Calculated properties

Q: What does PBEsol give for Hf₃Zr₂VN₆ (space group P3m1, trigonal) (+1% (0001) biaxial strain)?
A: The density of states within about 0.4 eV of the Fermi level is 0.420 states/eV per atom, the energy relative to the unstrained cell is 4.070 meV/atom and the mean in-plane stress, positive in tension is 5.594 GPa.

Q: What does r²SCAN give for BaScIrO₆ (space group P312, trigonal)?
A: The density of states within about 0.2 eV of the Fermi level is 0.523 states/eV per atom, the spin polarisation near the Fermi level is 99.98 % and the largest spin moment on one atom is 1.094 μB.